Formula, System, Method, Remark, Fixed-geometry +1 → 0 level above the valence-band edge of 4H-SiC [eV], "E_rel (q: +1 → 0, after the vertical transition) [eV]", Fixed-geometry 0 → +1 level above the valence-band edge of 4H-SiC [eV], "E_rel (q: 0 → +1, after the vertical transition) [eV]", "Offset ΔQ of the potential energy minima in the configuration coordinate diagram, +1/0 [amu^½ Å]"
a C vacancy near the interface of SiO2 on 4H-SiC(11-20), "5.3 Å into the 4H-SiC from interface 2, at a site bonded to 4 Si", DFT-HSE06, one site in one model; this method missed its lab check, 2.29, 0.70, 0.86, 0.74, 2.4